First-principles data

## Hf2S2SeTe in P3m1, no. 156
r2SCAN+rVV10 results
remark: doubtful: it includes the strain energy of another functional's geometry
formation energy: -1.54 eV per atom

## BiSbSe2Te in R3m, no. 160
r2SCAN+rVV10 results
remark: doubtful: it includes the strain energy of another functional's geometry
formation energy: -0.26 eV per atom

## PbCoF4 in I4/mcm, no. 140
PBE+U results
formation energy: -2.47 eV per atom

## Cu4GeP10 in R3m, no. 160
DFT (PBEsol) results
formation energy: -0.12 eV per atom

## ZrSiO4 (zirconium silicate) in Cmmm, no. 65
revPBE results
remark: doubtful: it includes the strain energy of another functional's geometry
formation energy: -2.64 eV per atom
experimental value: ZrSiO4 (zircon, I41/amd): formation enthalpy = -2033.4 kJ/mol (298 K)

## BaZn2B2 in I4/mmm, no. 139
PET-OMat-S (machine-learned potential) results
formation energy: 0.41 eV per atom

## Au3NiSn4 in P-3m1
revPBE results
formation energy: -0.08 eV per atom

## Mn2CuSi2 in Pmma
DFT (PBE) results
formation energy: -0.24 eV per atom

## ScAl3O6 in R3, no. 146
WC results
remark: doubtful: it includes the strain energy of another functional's geometry
formation energy: -3.18 eV per atom

## GeBiGaTe4 in I-4m2, no. 119
DFT (PBE) results
formation energy: -0.03 eV per atom

## LuSbO4 in P2_12_12, no. 18
DFT (PBE) results
formation energy: -2.30 eV per atom

## PbZnS2 in P-6m2, no. 187
rev-vdW-DF2 results
formation energy: -0.51 eV per atom

## Sb2B3N5 in Fmm2, no. 42
DFT (PBE) results
remark: doubtful: it includes the strain energy of another functional's geometry
formation energy: 0.10 eV per atom

## In4GaAl2P7 in R3m
SevenNet-0+D3(BJ) (machine-learned potential) results
formation energy: -0.29 eV per atom

## Sn3Cd3SeS2Te3 in Cm
PET-OMat-S (machine-learned potential) results
remark: doubtful: it includes the strain energy of another functional's geometry
formation energy: -0.35 eV per atom

## TiTaC2 in P4/mmm, no. 123
PET-MAD-S 1.6 (machine-learned potential) results
formation energy: -0.95 eV per atom